formula, space group, case, method, remark, result
wurtzite AlN, P6_3mc, "Hf_Al, charge state +1, free-carrier scattering neglected, defect concentration 1 × 10²⁰ cm⁻³", HSE06 (partly with r2SCAN force constants) + T-matrix and Boltzmann transport, the same calculation in r2SCAN missed its lab check on dopants that give free carriers; the defect's scattering is probably a little low, lattice thermal conductivity perpendicular to the c axis at 300 K 111 W/m-K; κL ∥ c at 300 K 116 W/m-K
C, Fd-3m, "B_i, uncharged, spin moment 1 μB per defect, 1e20 defects per cm³", HSE06 (partly with r2SCAN force constants) + T-matrix and Boltzmann transport, "the same calculation in r2SCAN missed its lab check; leaves out scattering by the defect's spin or reorientation; from a small supercell, whose images affect the defect strongly", "kL (T = 300 K, boundary scattering length 20 nm) 61.9 W/m-K; kL (T = 300 K, boundary scattering length 100 nm) 160 W/m-K; kL (T = 300 K, boundary scattering length 1000 nm) 314 W/m-K"
4H-SiC, -, "Sb_C, 4H polytype, C(h) site, q = +1, no phonon-carrier scattering, defect concentration 1×10²⁰ cm⁻³, directionally averaged", HSE06 (partly with r2SCAN force constants) + T-matrix and Boltzmann transport, "the same calculation in r2SCAN missed its lab check on dopants that give free carriers; the defect's scattering is probably a little low; from a small supercell, whose images affect the defect strongly", "kL (T = 300 K, boundary scattering length 20 nm) 24.5 W/m-K; kL (T = 300 K, boundary scattering length 100 nm) 50.1 W/m-K; kL (T = 300 K, boundary scattering length 1000 nm) 79.3 W/m-K"
c-BAs, -, "H_i, q = -1, without phonon-carrier scattering", r2SCAN + T-matrix and Boltzmann transport, this method missed its lab check on dopants that give free carriers, "300 K lattice thermal conductivity at a defect density of 1E17 cm-3 1430 W/m-K; phonon heat conductivity for 1 × 10¹⁸ defects per cubic centimetre at 300 K 1290 W/m-K; phonon contribution to the thermal conductivity at 300 K with 1 × 10¹⁹ defects per cm³ 685 W/m-K; κph (T = 300 K, N_def = 1 × 10²⁰ cm⁻³) 197 W/m-K; phonon heat conductivity for 1 × 10²¹ defects per cubic centimeter at 300 K 71.3 W/m-K"
beta-Ga2O3, C2/m, "As on Ga's site, octahedral Ga site, charge +2, no free-carrier scattering, averaged over directions", PBEsol (partly with r2SCAN force constants) + T-matrix and Boltzmann transport, the same calculation in r2SCAN missed its lab check on dopants that give free carriers; the defect's scattering is probably a little low, "300 K lattice thermal conductivity at a defect density of 1E17 cm-3 17.0 W/m-K; phonon heat conductivity for 1 × 10¹⁸ defects per cubic centimetre at 300 K 17.0 W/m-K; phonon contribution to the thermal conductivity at 300 K with 1 × 10¹⁹ defects per cm³ 16.8 W/m-K; κph (T = 300 K, N_def = 1 × 10²⁰ cm⁻³) 15.7 W/m-K; phonon heat conductivity for 1 × 10²¹ defects per cubic centimeter at 300 K 11.0 W/m-K"
alpha-Al2O3, R-3c, "Na_Al, charge state -2, free-carrier scattering neglected, defect concentration 1 × 10²⁰ cm⁻³", r2SCAN + T-matrix and Boltzmann transport, this method missed its lab check on dopants that give free carriers; the defect's scattering is probably a little low, lattice thermal conductivity perpendicular to the c axis at 300 K 33.6 W/m-K; κL ∥ c at 300 K 34.7 W/m-K
m-HfO2, -, "Mg_Hf, charge state -2, free-carrier scattering neglected, directionally averaged", r2SCAN + T-matrix and Boltzmann transport, this method missed its lab check on dopants that give free carriers; the defect's scattering is probably a little low; the host's anharmonic force constants fit less well than usual, "300 K lattice thermal conductivity at a defect density of 1E17 cm-3 13.0 W/m-K; phonon heat conductivity for 1 × 10¹⁸ defects per cubic centimetre at 300 K 13.0 W/m-K; phonon contribution to the thermal conductivity at 300 K with 1 × 10¹⁹ defects per cm³ 12.8 W/m-K; κph (T = 300 K, N_def = 1 × 10²⁰ cm⁻³) 10.9 W/m-K; phonon heat conductivity for 1 × 10²¹ defects per cubic centimeter at 300 K 5.97 W/m-K"
ZnInGaO4, R3m, "Hf on Ga's site, ordered model, charge +1, no free-carrier scattering, 1e20 defects/cm³", r2SCAN + T-matrix and Boltzmann transport, "this method missed its lab check on dopants that give free carriers; the defect's scattering is probably a little low; the real, disordered material conducts heat much less well", lattice thermal conductivity perpendicular to the c axis at 300 K 22.7 W/m-K; κL ∥ c at 300 K 17.5 W/m-K
bixbyite In2O3, Ia-3, "C_In, In site with C2 symmetry, +1 charge state, off-site C resembling an interstitial-vacancy pair, free-carrier scattering neglected, defect concentration 1×10²⁰ cm⁻³", PBEsol (partly with r2SCAN force constants) + T-matrix and Boltzmann transport, "the same calculation in r2SCAN missed its lab check on dopants that give free carriers; the defect's scattering is probably a little low; rough, as an atom is too loosely held to be harmonic", "κL (300 K, defect IFC perturbation only) 7.87 W/m-K"
zinc-blende InP, F-43m, "Cu on In's site, charge -2, no free-carrier scattering, 1e20 defects/cm³", PBEsol (partly with r2SCAN force constants) + T-matrix and Boltzmann transport, the same calculation in r2SCAN missed its lab check on dopants that give free carriers; the change in the bonds probably reaches beyond the atoms calculated, lattice thermal conductivity κL at 300 K in the mass-only approximation for defect scattering 36.3 W/m-K
c-Si, -, "Nb_Si, charge state +1, off-center Nb, free-carrier scattering neglected, defect concentration 1×10²⁰ cm⁻³", r2SCAN + T-matrix and Boltzmann transport, this method missed its lab check on dopants that give free carriers, "kL (T = 300 K, boundary scattering length 20 nm) 11.4 W/m-K; kL (T = 300 K, boundary scattering length 100 nm) 19.4 W/m-K; kL (T = 300 K, boundary scattering length 1000 nm) 29.8 W/m-K"
zinc-blende AlAs, F-43m, "Hf_Al, charge state +1, free-carrier scattering neglected, defect concentration 1 × 10²⁰ cm⁻³", PBEsol (partly with r2SCAN force constants) + T-matrix and Boltzmann transport, the same calculation in r2SCAN missed its lab check on dopants that give free carriers; the defect's scattering is probably a little low, "kL (T = 300 K, boundary scattering length 20 nm) 5.78 W/m-K; kL (T = 300 K, boundary scattering length 100 nm) 10.6 W/m-K; kL (T = 300 K, boundary scattering length 1000 nm) 15.9 W/m-K"
beta-Si3N4, P6_3/m, "As_N, As_N at Wyckoff position 6h, q = 0, relaxed off-center, orientational average", PBEsol (partly with r2SCAN force constants) + T-matrix and Boltzmann transport, "the same calculation in r2SCAN missed its lab check; may not be converged in the phonon mesh; rough, as it's largely extrapolated to long waves; this method makes the pure crystal's conductivity far too high", phonon heat conductivity for 1 × 10²¹ defects per cubic centimeter at 300 K 21.4 W/m-K
wurtzite GaN, -, "S_N, +1 charge state, 1 × 10²⁰ defects per cm³, excluding scattering by free carriers, isotropic average", PBEsol (partly with r2SCAN force constants) + T-matrix and Boltzmann transport, the same calculation in r2SCAN missed its lab check on dopants that give free carriers, lattice thermal conductivity κL at 300 K in the mass-only approximation for defect scattering 216 W/m-K
ZB GaAs, -, "Ni_i, neutral, defect concentration 1 × 10²⁰ cm⁻³", HSE06 (partly with r2SCAN force constants) + T-matrix and Boltzmann transport, the same calculation in r2SCAN missed its lab check, lattice thermal conductivity at 300 K with defect scattering from force-constant changes only (defect mass neglected) 32.3 W/m-K
MgO, Fm-3m, "vacancy on O's site, neutral, 1e20 defects/cm³", PBEsol (partly with r2SCAN force constants) + T-matrix and Boltzmann transport, the same calculation in r2SCAN missed its lab check; the change in the bonds probably reaches beyond the atoms calculated; a lower structure may have been missed; this charge state may not be the stable one, "kL (T = 300 K, boundary scattering length 20 nm) 18.7 W/m-K; kL (T = 300 K, boundary scattering length 100 nm) 30.7 W/m-K; kL (T = 300 K, boundary scattering length 1000 nm) 41.5 W/m-K"